Computed values

compound, symmetry, system, functional, remark, result, experiment
tetragonal CsReS4, No. 141, -, HSE06@PBE, -, calculated band gap 1.70 eV, -
Mg6S5Se, P3m1, -, PBE, -, reciprocal of the direction-averaged inverse hole effective mass 0.733 mₑ, -
Bi2Sb4Te9, -, "freestanding sheet, ε_biax = +1% in plane", HSE06@PBE, -, valence band maximum below the vacuum level 5.38 eV, -
trigonal GdLaO3, No. 156, -, SevenNet-0 (machine-learned potential), without LO-TO splitting, highest Γ-point phonon frequency 448 cm-1, -
hexagonal TiO2 (titanium dioxide), No. 181, (0001) plane strained biaxially by -2%, PBEsol, -, relative change in the (0001) interplanar spacing 2.606 %, -
rhombohedral FeCl2 (ferrous chloride), No. 166, -, rev-vdW-DF2, -, mass density 3.440 g/cm³; mean nearest-neighbor separation 2.450 angstrom; a 3.472 angstrom; c lattice constant 17.58 angstrom; ⟨d⟩ from the Fe site to its 6 NNs 2.450 angstrom, "density = 3.16 g/cm³ (hexagonal, 298 K), a = 3.58, c = 17.55 Å (CdCl2 type, X-ray powder diffraction)"
rhombohedral Mg3Zn2O5, No. 166, at p = 2 GPa, PBEsol, doubtful, reciprocal of the direction-averaged inverse hole effective mass 1.098 mₑ, -
cubic KGd3F10, No. 225, -, PBE+U, -, magnetic moment 1.50 μB/atom, -
trigonal Ti8Al4CN3, No. 164, (10-10) plane strained biaxially by +0.75%, PET-OMat-S (machine-learned potential), -, elastic strain energy 1.538 meV atom⁻¹; half-trace of the in-plane stress tensor (compression negative) 2.376 GPa, -
InGaSe2, -, "freestanding sheet, uniaxial strain of +1.6% in the sheet plane, transverse to the shortest primitive vector, no Poisson relaxation", PBE, -, "elastic strain energy 1.305 meV atom⁻¹; in-plane uniaxial stress (+ tensile, − compressive) 0.892 N/m", -
rhombohedral Ga2SbAs, No. 160, -, PBE, doubtful, DOS near E_F (about ±0.2 eV) 0.031 states/eV per atom, -
ScAlN2, P3m1, at 20 GPa, PBEsol, -, frequency of the lowest Γ-point optical mode (negative values denote imaginary frequencies) 189.1 cm-1; one-third of the trace of the high-frequency dielectric tensor 6.184; n_∞ (orientational average) 2.487; Δn (n_e − n_o) 0.131, -